DFT results

## CsBi(SO4)2 (space group P-3)
r²SCAN+rVV10 results
lowest optical phonon frequency ω_opt(Γ): -44 cm^-1
highest zone-centre vibrational frequency including the LO shift: 1268 cm^-1

## Rb2Na3Nb5O15 (space group R3c)
r²SCAN+rVV10 results
lowest optical phonon frequency ω_opt(Γ): 36 cm^-1
highest zone-centre vibrational frequency including the LO shift: 915 cm^-1

## lead bromoiodide (space group Pnma)
r²SCAN+rVV10 results
lowest optical phonon frequency ω_opt(Γ): 24 cm^-1
highest zone-centre vibrational frequency including the LO shift: 145 cm^-1

## Cs2BiCl3F2 (space group Cmcm)
r²SCAN+rVV10 results
lowest optical phonon frequency ω_opt(Γ): 18 cm^-1
highest zone-centre vibrational frequency including the LO shift: 389 cm^-1